Calculations on CuSbTe (No. 12) with HSE06, intrinsic part, bands filled at 300 K yield a HSE06 SHC of 4 ħ/e S/cm and a HSE06 spin Hall conductivity with spin polarization parallel to the spin current of 4 ħ/e S/cm. With HSE06, intrinsic part, bands filled at 300 K, we obtain for Hf4NH5 (No. 160) a HSE06 SHC of -821 ħ/e S/cm and a HSE06 spin Hall conductivity with spin polarization parallel to the spin current of 277 ħ/e S/cm. Calculations on NiAs-type PtBi (No. 194) with HSE06, intrinsic part, bands filled at 300 K yield a HSE06 SHC of 380 ħ/e S/cm and a HSE06 spin Hall conductivity with spin polarization parallel to the spin current of 281 ħ/e S/cm. With HSE06, intrinsic part, bands filled at 300 K, we obtain for TlMo3Te3 (P63/m) a HSE06 SHC of 6 ħ/e S/cm. Calculations on MgRu2Ir3 (No. 123) with HSE06, intrinsic part, bands filled at 300 K yield a HSE06 SHC of 847 ħ/e S/cm and a HSE06 spin Hall conductivity with spin polarization parallel to the spin current of 133 ħ/e S/cm. Calculations on Bi2Mo3Te3 (No. 11) with HSE06, intrinsic part, bands filled at 300 K yield a HSE06 SHC of 145 ħ/e S/cm and a HSE06 spin Hall conductivity with spin polarization parallel to the spin current of 135 ħ/e S/cm. With HSE06, intrinsic part, bands filled at 300 K, we obtain for PbIn4Te3 (No. 140) a HSE06 SHC of 46 ħ/e S/cm and a HSE06 spin Hall conductivity with spin polarization parallel to the spin current of 38 ħ/e S/cm. With HSE06, intrinsic part, bands filled at 300 K, we obtain for WRh2 (Cmcm) a HSE06 SHC of -112 ħ/e S/cm and a HSE06 spin Hall conductivity with spin polarization parallel to the spin current of 515 ħ/e S/cm. With HSE06, intrinsic part, bands filled at 300 K, we obtain for BaPtGe (P213) a HSE06 SHC of 228 ħ/e S/cm and a HSE06 spin Hall conductivity with spin polarization parallel to the spin current of 5 ħ/e S/cm. With HSE06, intrinsic part, bands filled at 300 K, we obtain for BiSbPo (No. 156) a HSE06 SHC of 735 ħ/e S/cm and a HSE06 spin Hall conductivity with spin polarization parallel to the spin current of 137 ħ/e S/cm. Calculations on HfTaCP (No. 186) with HSE06, intrinsic part, bands filled at 300 K yield a HSE06 SHC of -1213 ħ/e S/cm and a HSE06 spin Hall conductivity with spin polarization parallel to the spin current of 98 ħ/e S/cm. With HSE06, intrinsic part, bands filled at 300 K, we obtain for Hf5N4 (No. 87) a HSE06 SHC of -487 ħ/e S/cm and a HSE06 spin Hall conductivity with spin polarization parallel to the spin current of 219 ħ/e S/cm. With HSE06, intrinsic part, bands filled at 300 K, we obtain for LiCu3Bi8Te2 (P3m1) a HSE06 SHC of 349 ħ/e S/cm and a HSE06 spin Hall conductivity with spin polarization parallel to the spin current of 458 ħ/e S/cm. With HSE06, intrinsic part, bands filled at 300 K, we obtain for PaUTi (No. 164) a HSE06 SHC of -271 ħ/e S/cm and a HSE06 spin Hall conductivity with spin polarization parallel to the spin current of 321 ħ/e S/cm. Calculations on Ag2Sn2Te3 (No. 14) with HSE06, intrinsic part, bands filled at 300 K yield a HSE06 SHC of 7 ħ/e S/cm and a HSE06 spin Hall conductivity with spin polarization parallel to the spin current of 9 ħ/e S/cm. Calculations on Th2Pa2SnN4Te (P4/mmm) with HSE06, intrinsic part, bands filled at 300 K yield a HSE06 SHC of -64 ħ/e S/cm and a HSE06 spin Hall conductivity with spin polarization parallel to the spin current of 102 ħ/e S/cm. Calculations on Bi6PoTe2 (P-3m1) with HSE06, intrinsic part, bands filled at 300 K yield a HSE06 SHC of 695 ħ/e S/cm and a HSE06 spin Hall conductivity with spin polarization parallel to the spin current of 219 ħ/e S/cm.